Simulation summary

LuNiBi in F-43m, in the unit cell of LuNiSb / PBEsol / Poisson's ratio (Hill average) 0.267 / longitudinal speed of sound in a polycrystal 4.199 km/s / transverse speed of sound in a polycrystal 2.367 km/s / elastic Debye temperature 290.6 K